First-principles data

InGaZnO4 (R3m) with Ti on 25% of the Zn sites (3.1×10²¹ cm⁻³), crystal with Ga and Zn in separate layers, periodic array of neutral dopants, at the undoped r2SCAN lattice, a competing form, site symmetry 3m by r2SCAN (remark: not checked against measurements) => energy relative to the preferred form with site symmetry m 0.13 eV, mean nearest-neighbor distance of Ti 2.026 Å, shortest nearest-neighbor distance of Ti 1.957 Å, longest nearest-neighbor distance of Ti 2.252 Å, displacement of Ti from the lattice site 0.11 Å, magnetic moment per dopant 1.12 μB
CHC(O)CO(ads) → CHCO(ads) + CO(ads) on Ir(100) by RPBE//rev-vdW-DF2 => activation barrier from the adsorbed reactant 0.06 eV
aqueous hydrolysis of the B-N bond in the boron nitride cluster model B(OH)2-NHBH2, associative pathway in pure water, 3 extra explicit H2O by r2SCAN-D4/SMD//B3LYP-D4 (remark: this method missed its lab check) => Gibbs energy of the reactant complex relative to the separated reactants (25 °C) 10.9 kJ/mol, Gibbs energy of the second transition state relative to the separated reactants (3 H transfers, 25 °C) 87.0 kJ/mol, Gibbs energy of the second intermediate relative to the separated reactants (adduct, 25 °C) 63.3 kJ/mol
α-Al2O3 (R-3c), C on O's site next to Y on Al's site, charge -1, spin 1/2, about C1 symmetry, nucleus: Al with 5 O at 1.88 to 2.07 Å and 1 C at 1.89 Å, 1.89 Å from the atom with the most spin by HSE06 (remark: the isotropic part lacks core polarization) => isotropic ²⁷Al hyperfine coupling a -44.1 MHz, axial ²⁷Al hyperfine coupling b (A∥ = a + 2b) 1.15 MHz
4H-SiC, vacancy–magnesium complex (V_C–Mg_Si), most stable geometry for each charge state by DD-r2SCAN (remark: its two charges lie on unlike sites or axes; not checked against measurements) => transition level above valence band (+1/0) 0.52 eV, pressure coefficient of the transition level's height above the valence band (+1/0) 0 meV/GPa, pressure coefficient of the transition level's depth below the conduction band (+1/0) 3 meV/GPa
amorphous In-Zn oxide (In:Zn = 2:1), O atom (bonded to 3 In at 2.02 to 2.07 Å), defect-free, quenched sample 6 by r2SCAN (remark: such values missed their lab check; a learned potential made the glass) => quadrupole coupling C_Q of ¹⁷O 5.07 MHz, field-gradient asymmetry η 0.20
In-Ga-Zn oxide (amorphous, 5:1:6 metal atomic ratio), Zn atom (bonded to 5 O; 3.32 Å from the defect) at interstitial H (charge -1; as H on metal; nearest metals Zn at 1.7 Å, In at 1.9 Å, Zn at 2.2 Å, Zn at 3.3 Å and Zn at 3.3 Å) by r2SCAN (remark: not checked against measurements; a learned potential made the glass; usually not the lowest form at this charge; without the cell's charged background, about 0.2 eV higher per unit of positive charge; with the core hole its sign may differ) => initial-state Zn 1s binding-energy shift (relative to its element's mean in the defect-free film) -0.09 eV, initial-state Zn 1s binding-energy shift (relative to the same atom without the defect) -0.17 eV
post-abstraction complex for W(CH3)6 + NH2 → W(CH2)(CH3)5 + NH3 (gas phase), doublet state by PW6B95-D3(BJ)//ωB97X-D3(BJ) (remark: not checked against measurements; a run didn't converge) => enthalpy at 298 K relative to the separated reactants -78.9 kJ/mol
Pca2_1 Hf0.5Zr0.5O2(001) ferroelectric capacitor with Si-terminated CoSi2(001) electrodes under short-circuit boundary conditions, 8 cation planes thick, ordered alloy, fluorite-type CoSi2 strained to fit the film, abrupt single-domain model, polarization counted from cubic fluorite, with 1/2 O removed and 1/2 N added for each outermost cation at its top interface, polarized toward the top interface by PBEsol with a finer k-mesh on r2SCAN+rVV10 geometries (remark: not checked against measurements; the electrode is strained by up to 5.1%; includes any change in the interface's reconstruction) => energy change from the stoichiometric interface (relative to O2 and N2 at 0 K, uncorrected) 3.21 eV per O replaced
diamond(111) with one H on each top C atom, etch step (*C)3CH + CH3(g) → (*C)3C• + CH4(g) (CH3• taking H), 0.88 nm² supercell by HSE06-D3(BJ)//r2SCAN+rVV10 (remark: its k-points omit Γ, so the gap may be too wide) => lowest unoccupied level of the slab (after the step, with any gaseous product gone, relative to vacuum) -1.50 eV
amorphous In-Ga-Zn oxide (In:Ga:Zn = 1:3:6), O atom (bonded to 1 In and 3 Zn; 2.63 Å from the defect) at an O vacancy holding two H (charge 0; as two H on metals; the missing O was bonded to 3 In and 1 Zn; nearest metals Zn at 2.3 Å, In at 2.3 Å, In at 2.4 Å, In at 2.5 Å and In at 3.0 Å) by LAK on r2SCAN geometries (remark: such values missed their lab check; a learned potential made the glass) => quadrupole coupling C_Q of ¹⁷O -2.53 MHz
dissociation of adsorbed HCOOH into adsorbed HCOO and H on the Rh(111) surface precovered with 1.9 MeCp ligands per nm², 1.57 nm² surface supercell by harmonic transition-state theory on rev-vdW-DF2 (remark: this method missed its lab check on clean surfaces' barriers; any barrier to entering the layer is left out) => log10 of the reaction probability per collision from the gas (300 °C, if the layer doesn't block it) 0.0
solid Mn(C4H11NO)(acac)2 (C4H11NO has SMILES CN(C)CCO), molecular crystal in the P-1 structure, primitive cell of 2 formula units by rev-vdW-DF2 (remark: this method missed its lab check on differences between like compounds; melting and decomposition are ignored; this method overstates metal-organics' vapor pressures, on average over tenfold; this functional's sublimation energies depend on the pseudopotentials) => log10 of the vapor pressure in Pa (25 °C) -6.9, log10 of the vapor pressure in Pa (125 °C) -0.4, log10 of the vapor pressure in Pa (175 °C) 1.8, log10 of the vapor pressure in Pa (225 °C) 3.5, sublimation temperature at a vapor pressure of 1 Torr 457 K
the second transition state in the aqueous cleavage of the Si-O bond of Si(SiH3)3-OH (a cluster model of silicon) by OH⁻, 3 further explicit waters, etchant at 1 mol/L, associative path; at this point: Si-O breaks by ωB97M-V/SMD//B3LYP-D4 => Si-O Wiberg bond order (bond to the leaving group) 0.13, intrinsic atomic orbital charge on the central Si 0.59 e, intrinsic atomic orbital charge on the leaving O -0.91 e
α-cristobalite SiO2 (101) with a trimethylsiloxy grafting density of 2.4 nm⁻² and a surface OH density of 2.4 nm⁻², C atom (in a molecule with no bond to the surface; bonded to 2 H and 2 C; one of 2 alike) of intact adsorbed BuPO3H2, coverage = 0.61/nm2 by HSE06 ΔSCF on r2SCAN+rVV10 geometries (remark: its lab check passed, but had no case like this; one of several forms of this termination) => core-level C 1s binding energy (from the vacuum level of the adsorbate-free surface, calibrated to one measured line) 290.14 eV
gas-phase ligand exchange Cu(iPr-amd) + SiCl4 → CuCl + SiCl3N(C(CH3)(NCH(CH3)2))(CH(CH3)2), iPr-amd: N,N'-diisopropylacetamidinate by r2SCAN-D4//ωB97X-D3(BJ) (remark: not checked against measurements) => reaction enthalpy at 298 K -44.5 kJ/mol